Simulation summary

r2SCAN+D3(BJ)-ATM+SOC run on trigonal In₂NP (P3m1, No. 156) finished: theoretical energy gap between occupied and unoccupied states = 0.000 eV
HSEsol run on monoclinic MgHg₆Te₇ (Cm, No. 8), neutral Hg self-interstitial, 42-atom host supercell finished: theoretical energy gap between occupied and unoccupied states = 0.190 eV
PBEsol run on trigonal Ta₃Nb₄N₇ (P3m1, No. 156), Bi substituting for Ta (site 3 of 3), with 11.1% bismuth finished: theoretical energy gap between occupied and unoccupied states = 0.000 eV
TASK run on C40 MoSi₂, O substituting for Si, 1 out of 18 finished: theoretical energy gap between occupied and unoccupied states = 0.000 eV
GAM run on Hg5Zn2Te7 (F222) finished: theoretical energy gap between occupied and unoccupied states = 0.000 eV
optB88-vdW run on Ge15Si (P1) finished: theoretical energy gap between occupied and unoccupied states = 0.000 eV
r2SCAN+rVV10 run on trigonal TiSn₂Pt₂Se₁₀ (P3m1, No. 156), Nb substituting for Pt (site 1 of 2), 1 out of 6 (remark: doubtful: the moment doesn't fit the electron count, so bands are partly filled on this k-mesh) finished: theoretical energy gap between occupied and unoccupied states = 0.000 eV
HSE06 run on rocksalt SnTe, Cd substituting for Sn, 1 out of 16 finished: theoretical energy gap between occupied and unoccupied states = 0.000 eV
PBEsol run on monoclinic Ge₅Si₂ (Cm, No. 8), neutral Si vacancy (site 2 of 4), 42-atom host supercell finished: theoretical energy gap between occupied and unoccupied states = 0.000 eV
rVV10 run on In2Ga2Se3Te (Pm), neutral Ga vacancy (site 4 of 4), 32-atom cell finished: theoretical energy gap between occupied and unoccupied states = 0.000 eV
B3LYP run on In7Te10 (R32), Pb substituting for In (site 1 of 3), 1 in 14 finished: theoretical energy gap between occupied and unoccupied states = 0.702 eV, total spin moment m_s of the cell = 1 Bohr magnetons, maximum spin magnetic moment on a single atom = 0.147 Bohr magnetons
HSE06 run on monoclinic Sn₂Ge₇Si₃ (Cm, No. 8) finished: theoretical energy gap between occupied and unoccupied states = 0.179 eV
r2SCAN+rVV10+SOC run on triclinic Ge₂Si (P1, No. 1), P substituting for Ge (site 2 of 8), 1 out of 16 finished: theoretical energy gap between occupied and unoccupied states = 0.000 eV
DD-r2SCANH run on zircon-type ZrSiO₄, Cr substituting for Zr, 1 out of 6 finished: theoretical energy gap between occupied and unoccupied states = 2.108 eV, total spin moment m_s of the cell = 2 Bohr magnetons, maximum spin magnetic moment on a single atom = 2.335 Bohr magnetons
optPBE-vdW run on triclinic Ba₂SrIn₂As₄ (P1̄, No. 2), Ge substituting for As (3-fold site), 1 out of 16 finished: theoretical energy gap between occupied and unoccupied states = 0.000 eV
SCAN0 run on tetragonal CaMg₆VO₈ (P4/mmm, No. 123), neutral O vacancy (next to 5 Mg and 1 V), 32-atom host supercell finished: theoretical energy gap between occupied and unoccupied states = 4.062 eV, total spin moment m_s of the cell = 5.999 Bohr magnetons, maximum spin magnetic moment on a single atom = 2.640 Bohr magnetons
AK13 run on trigonal ordered In₀.₅Al₀.₅B₂N₃ (P3m1, No. 156), Ge substituting for B (site 1 of 4), with 25% germanium (remark: doubtful: the moment doesn't fit the electron count, so bands are partly filled on this k-mesh) finished: theoretical energy gap between occupied and unoccupied states = 0.000 eV
HSE06 run on ScTl2BiSe4 (P2/m), neutral Se-on-Sc antisite, 32-atom cell finished: theoretical energy gap between occupied and unoccupied states = 0.000 eV
PBEsol run on Ga3PSb2 (Pmm2) finished: theoretical energy gap between occupied and unoccupied states = 0.000 eV
PBEsol run on YSc7N8 (Fm-3m), neutral Sc vacancy (site 2 of 2), 32-atom cell finished: theoretical energy gap between occupied and unoccupied states = 0.000 eV
optB86b-vdW run on orthorhombic ordered Cd₀.₅Hg₀.₅Se₀.₂₅Te₀.₇₅ (Pmm2, No. 25), Bi substituting for Te (site 1 of 2), 1 out of 12 finished: theoretical energy gap between occupied and unoccupied states = 0.000 eV
HSE06 run on tetragonal Nb₂Rh₂InSb (I4̄2d, No. 122), neutral Rh on the In site, 24-atom host supercell (remark: doubtful: the moment doesn't fit the electron count, so bands are partly filled on this k-mesh) finished: theoretical energy gap between occupied and unoccupied states = 0.000 eV, total spin moment m_s of the cell = 2.5 Bohr magnetons, maximum spin magnetic moment on a single atom = 1.215 Bohr magnetons
OFR2 run on In4N2PAs (P-42m), neutral As vacancy, 32-atom cell finished: theoretical energy gap between occupied and unoccupied states = 0.000 eV
sX-LDA run on γ-Si₃N₄ (Fd3̄m, No. 227), Nb substituting for Si (6-fold site), with 4.17% niobium finished: theoretical energy gap between occupied and unoccupied states = 1.996 eV, total spin moment m_s of the cell = 1 Bohr magnetons, maximum spin magnetic moment on a single atom = 0.769 Bohr magnetons
LDA run on tetragonal ordered Sn₀.₂Si₀.₈ (I4̄m2, No. 119), Co substituting for Si (site 3 of 5), with 12.5% cobalt finished: theoretical energy gap between occupied and unoccupied states = 0.000 eV
r2SCANh run on orthorhombic BaTiO₃ (C222₁, No. 20), Na substituting for Ba (site 2 of 2), 1 out of 6 finished: theoretical energy gap between occupied and unoccupied states = 1.579 eV, total spin moment m_s of the cell = 1 Bohr magnetons, maximum spin magnetic moment on a single atom = 0.446 Bohr magnetons
N12 run on MgScZrIr (F-43m) finished: theoretical energy gap between occupied and unoccupied states = 0.000 eV
TASK run on Cs2MoF6 (P-3m1), Ba substituting for Cs, 1 in 6 (remark: doubtful: the cell's symmetry or starting geometry may have kept it from a lower structure) finished: theoretical energy gap between occupied and unoccupied states = 0.000 eV
HSE06 run on tetragonal Sc₆GaN₇ (I4/mmm, No. 139), C substituting for N (site 1 of 4), with 14.3% carbon (remark: doubtful: the moment doesn't fit the electron count, so bands are partly filled on this k-mesh) finished: theoretical energy gap between occupied and unoccupied states = 0.000 eV, total spin moment m_s of the cell = 0.719 Bohr magnetons, maximum spin magnetic moment on a single atom = 0.227 Bohr magnetons
DSH run on CaF2 (Pnma), W substituting for Ca, 1 in 8 finished: theoretical energy gap between occupied and unoccupied states = 5.666 eV, total spin moment m_s of the cell = 4 Bohr magnetons, maximum spin magnetic moment on a single atom = 3.113 Bohr magnetons
rVV10 run on graphite (C) (P6₃/mmc, No. 194), substitutional Al dopant (site 1 of 2), 1 out of 48 (remark: doubtful: the moment doesn't fit the electron count, so bands are partly filled on this k-mesh) finished: theoretical energy gap between occupied and unoccupied states = 0.000 eV
HISS run on rhombohedral In₂CrAlO₆ (R3, No. 146), F substituting for O (site 2 of 2), with 8.33% fluorine finished: theoretical energy gap between occupied and unoccupied states = 2.438 eV, total spin moment m_s of the cell = 7 Bohr magnetons, maximum spin magnetic moment on a single atom = 3.310 Bohr magnetons